DFT results

## PtPdSi2 (P21/m), -3% biaxial strain in the (100) plane
AM05 results
density of states within about 0.2 eV of the Fermi level: 0.253 states/eV per atom

## Ga5CoZr (No. 123)
WC results
density of states within about 0.2 eV of the Fermi level: 0.376 states/eV per atom